Simulation summary

| Formula | System | Theory | Shortest bond of Hf (at its best place at the wall) [Å] | Bader charge of Hf (at its best place at the wall) [e] | Shortest bond of Hf (in its preferred domain) [Å] | Bader charge of Hf (in its preferred domain) [e] |
|---|---|---|---|---|---|---|
| hafnium substituting for aluminum at the 180-degree domain wall on (21-30) in wurtzite AlN | an IDB* with a kink every 2½ cells, whose step moves those kinks, at +2% biaxial strain across the polar axis, charge +1, one defect per 82 Å² of wall | r2SCAN+rVV10 | 2.02 | 2.37 | 2.04 | 2.35 |